DFT results

According to r²SCAN+U, Tl5V3O12 in C2/c has a Debye mean of the sound speeds of 2.15 km/s, a highest sound speed in any direction of 4.11 km/s, a lowest sound speed in any direction of 1.71 km/s, an acoustic impedance of a polycrystal of 26.7 MRayl and a least lattice thermal conductivity at 300 K by Cahill's model of 0.63 W/(m K).
According to r²SCAN, AlSiCN in P3m1 has a Debye mean of the sound speeds of 7.67 km/s, a highest sound speed in any direction of 12.04 km/s, a lowest sound speed in any direction of 6.24 km/s, an acoustic impedance of a polycrystal of 37.2 MRayl and a least lattice thermal conductivity at 300 K by Cahill's model of 1.69 W/(m K).